Relaxed structures from a DFT study of interstitial O near the interface of monoclinic HfO2(001) on amorphous SiO2

They can include metastable forms and reference structures, such as a clean host or a free molecule. Learned potentials proposed many of the starting structures, and made any amorphous part.

A periodic cell (Hf50O179Si39), relaxed in r2SCAN:
268
Lattice="11.4649 0 0 0.1224 11.5557 0 0 0 26.6217" pbc="T T T"
O 0.537 4.065 0.037
O 10.501 1.831 0.093
O 1.063 6.708 0.137
O 2.883 8.591 0.093
O 7.956 8.883 0.114
O 3.443 11.313 0.072
O 5.6 7.338 0.235
O 6.167 4.259 0.34
O 2.791 2.295 0.5
O 9.666 5.302 0.513
O 0.61 9.302 0.495
O 7.458 0.241 0.633
Hf 5.684 11.411 0.69
Hf 3.835 6.878 0.894
Hf 10.008 9.017 0.968
Hf 0.79 2.245 1.21
Hf 7.811 4.492 1.255
Hf 9.144 0.773 1.384
Hf 4.742 3.228 1.384
Hf 2.385 10.099 1.518
Hf 0.158 5.595 1.566
Hf 6.833 7.972 1.587
O 3.673 4.967 1.748
O 1.181 0.316 1.759
O 8.326 2.666 1.796
O 5.837 9.706 1.884
O 10.632 7.359 1.997
O 5.48 1.457 2.366
O 7.785 6.18 2.447
O 10.148 10.684 2.397
O 0.926 3.778 2.532
O 3.308 8.421 2.552
O 10.818 1.754 2.734
O 5.298 6.675 2.697
O 8.604 8.676 2.695
O 6.334 3.97 2.836
O 3.846 11.032 2.751
O 1.649 6.287 2.852
O 3.532 2.881 3.184
O 10.318 5.109 3.22
O 8.146 0.527 3.271
O 1.256 9.752 3.268
Hf 0.214 0.013 3.647
O 5.963 7.675 3.576
Hf 7.167 2.25 3.681
Hf 2.626 4.651 3.681
Hf 9.483 6.963 3.69
Hf 4.767 9.475 3.739
Hf 3.969 1.115 4.019
Hf 10.867 3.363 4.142
Hf 1.768 7.944 4.122
Hf 8.67 10.278 4.087
Hf 6.307 5.56 4.222
O 1.938 0.814 4.397
O 8.862 3.029 4.507
O 6.632 9.991 4.455
O 4.32 5.242 4.611
O 11.221 7.571 4.556
O 5.866 1.319 5.035
O 10.542 10.55 5.037
O 1.314 3.657 5.092
O 8.223 5.911 5.116
O 3.661 8.273 5.14
O 11.152 1.468 5.337
O 4.353 10.773 5.346
O 6.614 3.775 5.405
O 2.073 6.107 5.428
O 8.937 8.38 5.362
O 3.592 2.088 5.893
O 1.36 8.975 5.92
O 8.27 11.294 5.913
O 10.506 4.378 5.962
O 5.95 6.596 6.047
Hf 1.588 1.745 6.283
Hf 10.847 8.612 6.335
Hf 6.278 10.955 6.298
Hf 8.502 4.047 6.359
Hf 3.926 6.338 6.404
Hf 9.902 0.408 6.702
Hf 5.314 2.749 6.736
Hf 3.101 9.652 6.745
Hf 0.782 5.065 6.784
Hf 7.697 7.334 6.784
O 2.142 11.454 7.037
O 8.973 2.225 7.134
O 6.717 9.118 7.102
O 4.408 4.546 7.211
O 11.316 6.854 7.232
O 10.881 10.273 7.636
O 6.207 1.043 7.657
O 1.656 3.353 7.711
O 8.578 5.647 7.773
O 3.999 7.957 7.771
O 0.096 1.29 7.947
O 4.782 10.513 7.927
O 7.027 3.615 8.008
O 9.348 8.188 8.028
O 2.446 5.909 8.054
O 8.819 0.069 8.511
O 4.265 2.414 8.543
O 2.003 9.298 8.505
O 11.154 4.704 8.623
O 6.659 7.02 8.684
Hf 7.915 1.863 8.912
Hf 5.667 8.798 8.944
Hf 1.083 11.114 8.875
Hf 3.324 4.205 8.998
Hf 10.23 6.51 9.07
Hf 4.701 0.586 9.29
Hf 0.16 2.891 9.373
Hf 7.099 5.197 9.445
Hf 9.379 9.823 9.353
Hf 2.494 7.555 9.46
O 2.705 0.238 9.673
O 7.392 9.524 9.728
O 9.638 2.43 9.873
O 5.098 4.869 9.892
O 0.529 7.099 9.921
O 11.258 10.122 10.199
O 6.589 0.831 10.254
O 2.02 3.163 10.311
O 8.963 5.374 10.406
O 4.43 7.723 10.398
O 0.458 0.985 10.543
O 7.335 3.283 10.546
O 5.135 10.223 10.513
O 2.829 5.594 10.65
O 9.688 7.912 10.727
O 4.316 1.61 11.077
O 2.11 8.839 11.11
O 8.966 10.954 11.131
O 11.252 3.864 11.264
Hf 2.31 1.199 11.533
O 6.715 6.111 11.533
Hf 9.215 3.619 11.601
Hf 4.709 5.91 11.649
Hf 7.06 10.452 11.604
Hf 0.113 8.245 11.711
Hf 6.13 2.187 11.802
Hf 10.749 11.53 11.829
Hf 3.855 9.459 11.906
Hf 1.554 4.581 12.044
Hf 8.414 7.023 12.383
O 7.533 8.755 12.377
O 3.03 11.137 12.363
O 5.005 3.841 12.507
O 1.462 6.875 12.576
O 10.999 9.83 12.709
O 9.639 1.649 12.8
O 7.21 0.659 12.882
O 2.536 2.877 12.853
O 4.005 7.711 13.016
O 0.698 0.655 13.139
O 7.606 3.065 13.059
O 9.354 4.929 13.102
O 5.462 10.492 13.09
O 10.485 7.066 13.173
O 3.284 5.39 13.287
O 4.772 1.574 13.619
Si 3.992 3.079 13.555
Si 2.711 6.882 13.601
Si 8.249 1.696 13.653
O 0.478 4.776 13.669
Si 10.589 5.581 13.947
Si 5.031 0.025 14.25
O 1.595 9.821 14.265
O 8.078 6.929 14.364
Si 0.836 11.292 14.462
O 10.789 11.043 15.049
O 3.87 3.501 15.065
O 2.285 7.401 15.079
O 3.933 10.995 15.093
O 8.203 1.665 15.277
O 6.14 0.23 15.396
O 10.408 5.398 15.548
Si 1.587 8.795 15.537
O 8.935 9.144 15.533
O 1.535 0.419 15.704
Si 8.222 7.684 15.764
O 11.495 8.643 15.928
Si 10.333 9.791 15.99
Si 6.888 1.376 16.238
Si 2.899 11.113 16.314
O 5.994 2.731 16.425
O 6.76 7.86 16.41
Si 4.602 3.579 16.49
O 2.408 9.598 16.697
O 4.782 5.158 16.769
O 9.041 6.938 16.98
Si 10.258 5.882 17.081
O 3.531 2.974 17.527
O 10.225 10.339 17.49
O 3.421 0.319 17.571
O 0.16 6.595 17.576
O 4.566 7.713 17.648
O 7.205 0.782 17.707
Si 6.076 8.322 17.782
Si 4.203 6.149 17.92
O 6.31 9.909 17.867
O 2.623 5.984 18.104
O 10.013 4.716 18.225
Si 3.079 1.69 18.378
O 1.501 1.702 18.694
Si 7.03 11.082 18.72
Si 1.216 6.38 18.772
Si 10.066 10.586 19.065
O 6.645 7.703 19.185
O 4.972 5.666 19.256
O 8.468 10.68 19.374
O 10.738 0.378 19.453
O 1.374 7.731 19.628
O 3.978 1.735 19.702
Si 10.714 4.4 19.688
O 0.662 5.195 19.722
Si 0.381 1.477 19.849
O 10.766 9.378 19.895
O 5.949 11.386 19.88
O 11.016 2.847 19.976
Si 6.136 6.44 20.059
O 7.382 5.464 20.322
O 1.824 10.153 20.449
Si 0.748 8.93 20.485
Si 4.825 0.794 20.696
O 9.802 4.882 20.937
O 1.183 1.024 21.207
O 5.844 1.727 21.518
O 5.459 6.83 21.49
O 3.682 0.007 21.571
Si 8.331 5.031 21.558
Si 2.197 11.259 21.591
O 5.223 4.205 22.003
O 0.566 8.489 22.039
O 7.757 3.607 22.147
Si 6.258 3.014 22.379
Si 5.034 5.712 22.584
O 8.292 6.207 22.695
O 1.713 10.623 23.025
O 3.545 5.843 23.138
Si 0.757 9.333 23.406
O 6.089 2.482 23.91
O 6.003 5.843 23.871
Si 7.396 6.617 24.004
O 10.78 9.795 23.952
O 7.133 8.185 24.248
O 10.139 0.69 24.314
O 1.715 4.624 24.339
O 11.207 2.988 24.403
O 8.283 10.425 24.502
O 3.567 1.423 24.592
Si 3.21 5.152 24.575
O 1.362 8.406 24.583
O 10.725 5.511 24.739
Si 9.816 10.759 24.797
Si 4.836 2.43 24.908
O 4.165 3.887 24.942
Si 0.33 4.353 25.052
Si 11.093 1.611 25.19
O 8.157 6.024 25.309
Si 7.267 9.427 25.292
O 1.136 1.076 25.64
O 5.945 10.236 25.708
O 3.388 6.166 25.762
Si 9.702 6.223 25.764
Si 2.764 1.092 25.964
O 10.113 7.746 25.983
Si 1.384 8.175 26.18
O 5.256 1.859 26.386
O 9.993 10.772 26.417

A periodic cell (Hf50O179Si39), relaxed in r2SCAN:
268
Lattice="11.4649 0 0 0.1224 11.5557 0 0 0 26.6217" pbc="T T T"
O 10.506 1.814 0.097
O 0.511 4.059 0.058
O 2.879 8.595 0.132
O 7.928 8.824 0.11
O 3.444 11.274 0.076
O 1.152 6.703 0.168
O 6.127 4.125 0.29
O 2.757 2.243 0.464
O 9.621 5.287 0.539
O 0.589 9.293 0.512
O 7.452 0.235 0.637
Hf 5.676 11.387 0.686
O 5.433 6.912 0.934
Hf 3.505 6.721 0.998
Hf 9.995 9.013 0.968
Hf 0.786 2.21 1.217
Hf 7.725 4.487 1.235
Hf 4.694 3.145 1.345
Hf 9.124 0.788 1.406
O 3.477 4.774 1.625
Hf 0.107 5.577 1.568
Hf 2.42 10.073 1.568
Hf 6.832 7.988 1.7
O 1.2 0.293 1.777
O 8.304 2.695 1.804
O 5.834 9.709 1.875
O 10.621 7.347 1.992
O 5.478 1.437 2.363
O 10.138 10.692 2.395
O 0.896 3.765 2.54
O 7.758 6.143 2.485
O 3.323 8.338 2.607
O 10.825 1.737 2.74
O 8.633 8.679 2.715
O 6.266 4.026 2.829
O 1.662 6.28 2.776
O 3.866 10.961 2.784
O 3.481 2.794 3.16
O 10.338 5.121 3.245
O 8.164 0.577 3.294
O 1.26 9.716 3.282
Hf 2.571 4.569 3.613
O 6.082 7.693 3.593
Hf 7.145 2.303 3.693
Hf 9.506 6.978 3.714
Hf 0.35 11.546 3.657
Hf 4.866 9.354 3.775
O 4.221 6.006 3.866
Hf 3.983 1.047 4.03
Hf 1.812 7.912 4.148
Hf 8.68 10.312 4.096
Hf 10.853 3.347 4.157
Hf 6.346 5.697 4.164
O 1.947 0.772 4.423
O 6.664 10.121 4.443
O 8.865 3.037 4.508
O 11.246 7.55 4.565
O 4.344 4.851 4.8
O 5.871 1.335 5.041
O 10.562 10.549 5.049
O 1.307 3.642 5.088
O 8.223 5.94 5.12
O 3.671 8.287 5.207
O 11.161 1.469 5.345
O 6.65 3.771 5.41
O 2.103 6.075 5.414
O 8.956 8.392 5.372
O 4.387 10.747 5.364
O 3.604 2.082 5.897
O 1.375 8.969 5.931
O 8.299 11.299 5.941
O 10.508 4.383 5.966
O 5.927 6.566 6.034
Hf 1.604 1.743 6.288
Hf 10.861 8.618 6.34
Hf 6.296 10.976 6.305
Hf 8.497 4.049 6.367
Hf 3.916 6.359 6.434
Hf 9.921 0.415 6.718
Hf 5.329 2.76 6.737
Hf 0.781 5.061 6.785
Hf 7.692 7.342 6.78
Hf 3.117 9.666 6.76
O 8.986 2.233 7.146
O 6.703 9.114 7.085
O 2.151 11.457 7.054
O 4.428 4.559 7.248
O 11.327 6.855 7.238
O 6.218 1.057 7.665
O 1.664 3.36 7.713
O 10.893 10.271 7.65
O 8.578 5.656 7.772
O 4.005 7.946 7.797
O 4.792 10.516 7.95
O 0.11 1.293 7.96
O 7.035 3.62 8.021
O 9.348 8.189 8.029
O 2.45 5.916 8.056
O 8.836 0.076 8.529
O 4.269 2.416 8.55
O 2.017 9.301 8.523
O 11.158 4.705 8.625
O 6.657 7.022 8.677
Hf 7.925 1.868 8.921
Hf 1.094 11.115 8.89
Hf 3.333 4.206 9.008
Hf 5.673 8.803 8.955
Hf 10.234 6.513 9.071
Hf 4.708 0.594 9.3
Hf 0.168 2.894 9.381
Hf 7.103 5.201 9.45
Hf 9.39 9.825 9.36
Hf 2.498 7.559 9.478
O 2.714 0.239 9.688
O 7.399 9.529 9.727
O 9.648 2.433 9.885
O 5.106 4.868 9.91
O 0.533 7.101 9.928
O 11.267 10.121 10.212
O 6.596 0.835 10.263
O 2.025 3.164 10.32
O 8.968 5.376 10.408
O 4.439 7.728 10.414
O 5.145 10.225 10.528
O 0.465 0.986 10.555
O 7.343 3.286 10.556
O 2.836 5.598 10.657
O 9.694 7.915 10.733
O 4.323 1.616 11.088
O 2.117 8.841 11.125
O 8.973 10.953 11.139
O 11.258 3.872 11.27
Hf 2.317 1.2 11.545
O 6.723 6.115 11.54
Hf 9.221 3.623 11.607
Hf 7.066 10.456 11.61
Hf 4.717 5.912 11.66
Hf 0.118 8.248 11.721
Hf 6.137 2.191 11.811
Hf 10.754 11.531 11.839
Hf 3.864 9.461 11.921
Hf 1.56 4.584 12.052
Hf 8.421 7.027 12.388
O 7.538 8.757 12.38
O 3.039 11.14 12.377
O 5.013 3.843 12.522
O 1.468 6.875 12.584
O 11.002 9.831 12.72
O 9.646 1.651 12.809
O 7.217 0.662 12.889
O 2.541 2.88 12.861
O 4.01 7.714 13.031
O 7.613 3.068 13.069
O 9.36 4.934 13.107
O 5.472 10.491 13.101
O 0.703 0.654 13.15
O 10.492 7.068 13.182
O 3.29 5.391 13.296
O 4.777 1.574 13.628
Si 3.998 3.078 13.564
Si 2.715 6.883 13.611
Si 8.256 1.699 13.662
O 0.483 4.777 13.677
Si 10.595 5.583 13.955
Si 5.037 0.025 14.259
O 1.598 9.818 14.275
O 8.088 6.932 14.37
Si 0.84 11.291 14.472
O 3.869 3.494 15.075
O 2.287 7.398 15.089
O 3.94 10.99 15.101
O 10.794 11.042 15.061
O 8.209 1.666 15.286
O 6.144 0.232 15.405
Si 1.59 8.793 15.548
O 8.937 9.146 15.548
O 10.411 5.394 15.556
O 1.542 0.417 15.713
Si 8.23 7.682 15.773
O 11.498 8.642 15.939
Si 10.338 9.791 16.001
Si 6.894 1.378 16.246
Si 2.905 11.109 16.321
O 5.999 2.733 16.434
O 6.766 7.843 16.417
Si 4.605 3.578 16.497
O 2.413 9.596 16.706
O 4.782 5.158 16.769
O 9.053 6.939 16.989
Si 10.266 5.88 17.09
O 3.539 2.973 17.539
O 10.234 10.339 17.502
O 3.43 0.317 17.577
O 0.173 6.586 17.58
O 7.21 0.782 17.715
O 4.573 7.711 17.659
Si 6.085 8.316 17.786
Si 4.211 6.145 17.926
O 6.328 9.902 17.86
O 2.633 5.979 18.125
O 10.018 4.718 18.238
Si 3.086 1.686 18.385
O 1.508 1.696 18.7
Si 7.037 11.076 18.721
Si 1.223 6.378 18.783
Si 10.071 10.585 19.076
O 6.655 7.702 19.192
O 4.993 5.656 19.253
O 8.473 10.679 19.382
O 10.743 0.376 19.466
O 1.377 7.731 19.634
O 3.983 1.727 19.71
Si 10.72 4.397 19.699
O 0.664 5.199 19.738
Si 0.39 1.474 19.857
O 10.768 9.376 19.909
O 5.945 11.366 19.875
O 11.027 2.845 19.982
Si 6.149 6.435 20.062
O 7.397 5.465 20.335
Si 0.752 8.928 20.495
O 1.828 10.151 20.457
Si 4.832 0.78 20.696
O 9.807 4.866 20.955
O 1.193 1.023 21.216
O 5.866 1.706 21.508
O 5.462 6.818 21.491
Si 8.336 5.018 21.573
Si 2.205 11.256 21.598
O 3.813 11.554 21.577
O 5.213 4.183 21.967
O 0.574 8.486 22.049
O 7.749 3.599 22.161
Si 6.247 3 22.372
Si 5.024 5.683 22.563
O 8.3 6.189 22.718
O 1.72 10.621 23.032
O 3.539 5.816 23.118
Si 0.761 9.334 23.413
O 6.043 2.475 23.899
O 5.996 5.789 23.854
Si 7.374 6.583 24.008
O 10.783 9.801 23.951
O 10.101 0.69 24.321
O 7.079 8.143 24.267
O 11.282 2.95 24.409
O 1.691 4.732 24.393
O 8.276 10.378 24.486
O 3.522 1.385 24.563
Si 3.218 5.179 24.585
O 1.36 8.411 24.598
O 10.66 5.449 24.759
Si 9.8 10.748 24.795
Si 4.783 2.403 24.887
O 4.099 3.856 24.94
Si 0.32 4.342 25.071
Si 11.096 1.576 25.192
O 8.109 6.008 25.341
Si 7.264 9.395 25.296
O 1.112 0.979 25.634
O 3.501 6.228 25.726
O 5.937 10.19 25.713
Si 9.662 6.194 25.783
Si 2.741 1.028 25.944
O 10.124 7.704 25.995
Si 1.384 8.198 26.195
O 5.204 1.791 26.352
O 9.967 10.752 26.413

A periodic cell (Hf50O179Si39, charge -1, net moment 1 μB), relaxed in r2SCAN:
268
Lattice="11.4649 0 0 0.1224 11.5557 0 0 0 26.6217" pbc="T T T"
O 3.451 11.26 0.027
O 2.892 8.588 0.115
O 7.942 8.795 0.091
O 10.832 1.662 0.193
O 0.554 4.116 0.21
O 6.316 4.153 0.233
O 1.18 6.729 0.21
O 0.604 9.321 0.518
O 9.674 5.355 0.571
O 7.475 0.308 0.688
Hf 5.7 11.414 0.684
O 5.389 6.958 0.969
Hf 10.01 9.027 0.969
Hf 3.45 6.738 1.093
Hf 4.916 3.248 1.32
Hf 7.869 4.523 1.273
Hf 9.231 0.831 1.393
Hf 1.118 2.292 1.452
Hf 2.443 10.108 1.546
Hf 0.144 5.618 1.653
Hf 6.821 7.997 1.688
O 1.243 0.28 1.819
O 8.417 2.722 1.802
O 3.678 4.77 1.803
O 5.875 9.746 1.873
O 10.662 7.403 2.033
O 5.49 1.583 2.41
O 10.162 10.708 2.386
O 7.766 6.202 2.481
O 2.964 2.481 2.644
O 3.338 8.404 2.591
O 0.869 3.927 2.691
O 8.624 8.711 2.713
O 3.922 11.035 2.729
O 10.898 1.766 2.802
O 6.333 4.053 2.79
O 1.832 6.289 2.767
O 8.214 0.613 3.301
O 10.263 5.15 3.251
O 1.276 9.716 3.288
O 6.008 7.686 3.579
Hf 7.146 2.3 3.71
Hf 2.717 4.435 3.711
Hf 9.488 7.012 3.726
Hf 4.855 9.403 3.745
Hf 0.345 11.538 3.662
Hf 3.895 1.139 4.009
Hf 1.804 7.914 4.127
Hf 8.669 10.336 4.088
Hf 10.85 3.375 4.177
Hf 6.32 5.744 4.164
O 4.308 5.63 4.346
O 6.662 10.12 4.434
O 1.906 0.767 4.473
O 8.857 3.069 4.517
O 11.244 7.548 4.575
O 4.124 3.194 4.758
O 5.896 1.293 5.034
O 8.229 5.973 5.141
O 10.549 10.542 5.057
O 1.319 3.563 5.157
O 3.652 8.276 5.164
O 4.347 10.742 5.322
O 11.1 1.468 5.377
O 6.638 3.829 5.364
O 2.052 6.042 5.414
O 8.95 8.416 5.376
O 1.368 8.947 5.939
O 8.275 11.302 5.943
O 10.505 4.406 5.984
O 3.562 1.724 6.125
O 5.955 6.575 6.077
Hf 1.487 1.726 6.342
Hf 8.477 4.088 6.349
Hf 3.917 6.402 6.343
Hf 10.855 8.629 6.339
Hf 6.253 11.026 6.275
Hf 5.262 2.829 6.619
Hf 9.874 0.418 6.722
Hf 3.097 9.675 6.734
Hf 0.783 5.074 6.796
Hf 7.692 7.379 6.786
O 2.049 11.409 7.049
O 8.954 2.256 7.134
O 4.315 4.575 7.12
O 6.682 9.146 7.078
O 11.303 6.864 7.247
O 6.197 1.095 7.642
O 1.637 3.355 7.748
O 10.86 10.282 7.664
O 8.569 5.68 7.786
O 3.992 7.976 7.762
O 4.758 10.56 7.917
O 0.072 1.301 7.981
O 6.989 3.67 7.968
O 9.336 8.21 8.039
O 2.42 5.944 8.053
O 8.804 0.104 8.54
O 4.302 2.497 8.548
O 2.004 9.31 8.527
O 11.143 4.723 8.647
O 6.657 7.067 8.692
Hf 7.871 1.903 8.876
Hf 5.649 8.837 8.92
Hf 1.071 11.108 8.895
Hf 3.307 4.232 8.976
Hf 10.217 6.53 9.07
Hf 4.69 0.647 9.25
Hf 0.14 2.913 9.392
Hf 7.085 5.23 9.416
Hf 9.364 9.849 9.355
Hf 2.479 7.565 9.452
O 2.688 0.298 9.647
O 7.376 9.554 9.72
O 5.078 4.939 9.849
O 9.61 2.463 9.87
O 0.512 7.122 9.932
O 6.572 0.852 10.242
O 11.241 10.126 10.223
O 2.01 3.194 10.325
O 8.942 5.4 10.414
O 4.412 7.755 10.392
O 7.3 3.315 10.518
O 5.115 10.251 10.498
O 0.442 0.999 10.564
O 2.811 5.617 10.647
O 9.668 7.929 10.742
O 4.301 1.631 11.068
O 2.09 8.858 11.12
O 8.951 10.96 11.149
O 11.234 3.88 11.278
Hf 2.302 1.227 11.524
O 6.699 6.133 11.534
Hf 9.189 3.646 11.579
Hf 4.698 5.944 11.624
Hf 7.038 10.469 11.59
Hf 0.098 8.265 11.715
Hf 6.113 2.206 11.776
Hf 10.734 11.541 11.842
Hf 3.84 9.479 11.886
Hf 1.544 4.601 12.036
O 3.006 11.157 12.347
Hf 8.398 7.041 12.372
O 7.506 8.77 12.374
O 4.991 3.864 12.475
O 1.447 6.894 12.581
O 10.987 9.844 12.731
O 9.623 1.66 12.797
O 7.185 0.678 12.871
O 2.524 2.898 12.862
O 7.589 3.083 13.036
O 3.995 7.734 13.008
O 9.342 4.938 13.1
O 5.438 10.512 13.081
O 0.675 0.67 13.164
O 10.469 7.078 13.184
O 3.279 5.409 13.275
Si 3.989 3.114 13.538
O 4.76 1.603 13.613
Si 8.229 1.714 13.632
Si 2.706 6.899 13.591
O 0.474 4.793 13.671
Si 10.577 5.587 13.941
Si 5.011 0.051 14.234
O 1.586 9.83 14.274
O 8.055 6.929 14.364
Si 0.812 11.295 14.473
O 3.905 3.554 15.047
O 2.291 7.407 15.077
O 3.909 11.036 15.084
O 10.77 11.031 15.068
O 8.184 1.684 15.258
O 6.122 0.238 15.384
O 10.39 5.382 15.544
Si 1.587 8.796 15.536
O 8.924 9.121 15.553
O 1.504 0.414 15.729
Si 8.207 7.661 15.771
O 11.497 8.63 15.932
Si 10.326 9.769 15.996
Si 6.882 1.376 16.223
Si 2.884 11.118 16.313
O 5.985 2.724 16.444
O 6.75 7.824 16.435
Si 4.6 3.584 16.488
O 2.415 9.596 16.694
O 4.794 5.151 16.815
O 9.027 6.91 16.988
Si 10.243 5.854 17.078
O 3.499 2.965 17.485
O 10.224 10.307 17.5
O 3.411 0.311 17.578
O 0.144 6.566 17.579
O 7.228 0.764 17.678
O 4.554 7.706 17.673
Si 6.069 8.304 17.802
O 6.321 9.891 17.861
Si 4.19 6.143 17.95
O 2.609 5.969 18.11
O 10 4.681 18.219
Si 3.071 1.693 18.366
O 1.496 1.704 18.695
Si 7.04 11.075 18.697
Si 1.197 6.349 18.777
Si 10.062 10.561 19.07
O 6.622 7.698 19.219
O 4.937 5.675 19.304
O 10.742 0.349 19.447
O 8.465 10.671 19.372
O 1.34 7.688 19.648
O 3.99 1.764 19.676
Si 10.697 4.364 19.684
O 0.649 5.152 19.716
Si 0.38 1.452 19.849
O 5.954 11.404 19.839
O 10.741 9.348 19.906
O 10.999 2.813 19.983
Si 6.117 6.434 20.099
O 7.365 5.452 20.338
O 1.805 10.118 20.405
Si 0.725 8.901 20.497
Si 4.83 0.803 20.661
O 9.782 4.85 20.928
O 1.19 0.985 21.194
O 5.845 1.719 21.503
O 5.463 6.809 21.543
Si 2.215 11.215 21.546
O 3.815 11.531 21.492
Si 8.319 5.01 21.568
O 5.199 4.178 22.018
O 0.541 8.479 22.052
O 7.737 3.595 22.165
Si 6.239 2.99 22.401
Si 5.037 5.677 22.629
O 8.307 6.193 22.699
O 1.795 10.546 22.968
O 3.569 5.845 23.215
Si 0.763 9.346 23.41
O 6.062 2.432 23.916
O 6.046 5.758 23.891
O 10.803 9.895 23.914
Si 7.41 6.584 24.014
O 7.064 8.139 24.26
O 10.017 0.77 24.417
O 3.628 1.222 24.445
O 1.704 4.762 24.468
O 8.281 10.358 24.456
O 11.485 2.854 24.558
O 1.333 8.417 24.603
Si 3.239 5.142 24.655
O 10.696 5.348 24.816
Si 9.786 10.789 24.787
Si 4.765 2.325 24.869
O 4.101 3.784 24.901
O 1.116 0.482 25.201
Si 11.239 1.429 25.243
Si 0.389 4.283 25.206
O 8.187 6.044 25.326
Si 7.279 9.389 25.29
Si 2.638 0.837 25.698
O 5.975 10.218 25.724
Si 9.737 6.204 25.783
O 3.546 6.095 25.864
O 10.2 7.717 25.98
Si 1.385 8.215 26.205
O 5.166 1.821 26.381
O 9.936 10.735 26.406
O 2.443 2.184 26.588
